First-principles data

| Formula | Space group | System | Method | Result |
|---|---|---|---|---|
| In4Sb3P | P-43m | - | DFT-PBE | lowest ω$_{opt}$(Γ) (< 0 if imaginary) 40.24 cm⁻¹ |
| LaOI | P4/nmm, #129 | - | DFT-PBEsol | lowest ω$_{opt}$(Γ) (< 0 if imaginary) 59.27 cm⁻¹; average high-frequency dielectric constant 4.926; long-wavelength index of refraction (isotropic average) 2.219; refractive index difference n$_{e}$ − n$_{o}$ -0.158 |
| ZnCd$_{2}$SeTe$_{2}$ | P3m1, #156 | +1.5% (0001) biaxial strain, out-of-plane dimension fixed | Stillinger-Weber (force field) | lowest ω$_{opt}$(Γ) (< 0 if imaginary) 47.26 cm⁻¹ |
| fluorite HfO$_{2}$ | - | - | MACE-MPA-0 (machine-learned potential) | lowest ω$_{opt}$(Γ) (< 0 if imaginary) 232.7 cm⁻¹ |
| MgGeN$_{2}$ | R3m, #160 | - | DFT-r2SCAN | lowest ω$_{opt}$(Γ) (< 0 if imaginary) 159.4 cm⁻¹ |
| YScN$_{2}$ | P4/mmm, #123 | - | DFT-PBEsol | lowest ω$_{opt}$(Γ) (< 0 if imaginary) -128.1 cm⁻¹ |
| TaTe$_{2}$ | R$\bar{3}$m, #166 | under uniaxial strain of +3% in the [11$\bar{2}$0] direction | DFT (LDA) | lowest ω$_{opt}$(Γ) (< 0 if imaginary) 111.5 cm⁻¹ |
| ZnGeN2 | R3m | +0.8% biaxial strain in the (0001) plane | PET-OMAD-S (machine-learned potential) | lowest ω$_{opt}$(Γ) (< 0 if imaginary) 120.6 cm⁻¹ |
| SnSb | P6/mmm, #191 | at p = 3 GPa | DFT-r2SCAN | lowest ω$_{opt}$(Γ) (< 0 if imaginary) 30.42 cm⁻¹ |
| Mn2Fe3Pt4Ni3 | Amm2 | - | MACE-MPA-0 (machine-learned potential) | lowest ω$_{opt}$(Γ) (< 0 if imaginary) 73.88 cm⁻¹ |
| hcp Ir | P63/mmc | +2% biaxial strain in the (0001) plane | GFN1-xTB (tight binding) | lowest ω$_{opt}$(Γ) (< 0 if imaginary) 68.36 cm⁻¹ |
| In3AlN2Sb2 | Pmm2 | - | PET-OMAD-S (machine-learned potential) | lowest ω$_{opt}$(Γ) (< 0 if imaginary) 26.12 cm⁻¹ |
| MgCdS2 | R3m | +3% biaxial strain in the (10-10) plane, other dimensions held | DFT-PBEsol | lowest ω$_{opt}$(Γ) (< 0 if imaginary) 65.70 cm⁻¹ |
| Ag$_{2}$HBr | P4/nmm, #129 | - | PBE+D3 | lowest ω$_{opt}$(Γ) (< 0 if imaginary) -457.7 cm⁻¹ |
| HfSe$_{2}$ | P2$_{1}$/c, #14 | -2% isotropic strain within the (100) plane | DFT-PBE | lowest ω$_{opt}$(Γ) (< 0 if imaginary) 50.68 cm⁻¹ |
| HgMgSeTe | R3m, #160 | -4.5% uniaxial deformation along [1$\bar{1}$00], cell otherwise fixed | DFT-r2SCAN | lowest ω$_{opt}$(Γ) (< 0 if imaginary) 26.57 cm⁻¹ |